- ordered Cs₀.₅Rb₀.₅Se₃ (P1): HSE06 average distance between Rb and its 11 nearest neighbours 3.890 Å